Simulation summary

Compound  Space group  System  Functional  Remark  Result
orthorhombic Ti2Ni3  Cmcm  -  vdW-DF  -  density of states within about 0.2 eV of the Fermi energy 0.734 states/eV per atom
tetragonal TlAlPAs  I4_1md  -  SCAN  -  density of states within about 0.2 eV of the Fermi energy 0.344 states/eV per atom
orthorhombic TaMoRh8  Cmmm  under biaxial strain of +2% in the (001) plane, other dimensions fixed  DFT (PBEsol)  -  density of states within about 0.2 eV of the Fermi energy 1.167 states/eV per atom; E_strained − E_unstrained 20.81 meV atom⁻¹; mean in-plane stress (negative in compression) 11.15 GPa
cubic RhCo7  Fm-3m  (001) biaxial strain, ε = +4.5%  WC  -  density of states within about 0.2 eV of the Fermi energy 1.250 states/eV per atom; spin polarization ratio near the Fermi energy -65.30 %; largest atomic spin magnetic moment 1.843 Bohr magnetons; magnetocrystalline anisotropy energy (MAE, easy axis positive) -0.164 meV atom⁻¹; K_MCA (> 0 for an easy axis) -2.305 MJ/m³; μ_orb of the most magnetic element 0.082 Bohr magnetons
orthorhombic GdCoGe3  Pmn2_1  -  DFT (r2SCAN)  -  density of states within about 0.2 eV of the Fermi energy 0.342 states/eV per atom; spin polarization ratio near the Fermi energy -9.82 %; VRH shear modulus G 60.60 GPa; aggregate Young's modulus Y (VRH) 151.5 GPa; largest atomic spin magnetic moment 7.068 Bohr magnetons; energy relative to the I4mm phase 41.96 meV atom⁻¹
tetragonal ScNiBi2  P4/nmm  -  DFT (r2SCAN)  -  density of states within about 0.2 eV of the Fermi energy 0.590 states/eV per atom
VCu2Ge  I4/mmm  -2% uniaxial strain along [110]  DFT (PBEsol)  -  density of states within about 0.2 eV of the Fermi energy 0.865 states/eV per atom; ⟨vF⟩ 3.194 10⁵ m/s; E_strained − E_unstrained 4.657 meV atom⁻¹; tension-positive uniaxial stress -5.853 GPa
CoFePdNi  P2/m  -  DFT (r2SCAN)  doubtful: the cell isn't fully relaxed  density of states within about 0.2 eV of the Fermi energy 0.626 states/eV per atom; ⟨vF⟩ 4.093 10⁵ m/s; spin polarization ratio near the Fermi energy -58.33 %; VRH shear modulus G 71.97 GPa; aggregate Young's modulus Y (VRH) 190.6 GPa; largest atomic spin magnetic moment 3.201 Bohr magnetons
rhombohedral Pd3Cu2In2  R-3m  under biaxial strain of +1% in the (0001) plane, other dimensions fixed  hybrid DFT (HSE06)  -  density of states within about 0.2 eV of the Fermi energy 0.293 states/eV per atom; E_strained − E_unstrained 2.644 meV atom⁻¹; mean in-plane stress (negative in compression) 2.606 GPa
tetragonal LaPt2Zn2  P4/mmm  -  hybrid DFT (HSE06)  -  density of states within about 0.2 eV of the Fermi energy 0.374 states/eV per atom
rhombohedral In2PbFeCl6  R-3  [11-20] axis strained uniaxially by -2.4%  MS-B86bl  -  density of states within about 0.2 eV of the Fermi energy 0.519 states/eV per atom; spin polarization ratio near the Fermi energy -100 %; largest atomic spin magnetic moment 3.533 Bohr magnetons
orthorhombic NbWPtCu  Pmm2  4 GPa  hybrid DFT (HSE06)  -  density of states within about 0.2 eV of the Fermi energy 0.509 states/eV per atom; ⟨vF⟩ 5.160 10⁵ m/s
monoclinic Mg3Y4Co2  P2/m  [100] axis strained uniaxially by -0.75%  DFT (PBEsol)  -  density of states within about 0.2 eV of the Fermi energy 0.907 states/eV per atom; E_strained − E_unstrained 0.145 meV atom⁻¹; tension-positive uniaxial stress -0.228 GPa
tetragonal RuCo2PdNi4  P-4m2  -  optPBE-vdW  -  density of states within about 0.2 eV of the Fermi energy 1.515 states/eV per atom; spin polarization ratio near the Fermi energy -25.92 %; largest atomic spin magnetic moment 1.363 Bohr magnetons
tetragonal PtPd2Au  P4/mmm  -  rMS-RPBEl  -  density of states within about 0.2 eV of the Fermi energy 1.432 states/eV per atom; ⟨vF⟩ 2.837 10⁵ m/s
hexagonal SrZnSi  P-6m2  with the lattice vectors of LaZnSi  SCAN+rVV10  -  density of states within about 0.2 eV of the Fermi energy 0.322 states/eV per atom; ⟨vF⟩ 4.006 10⁵ m/s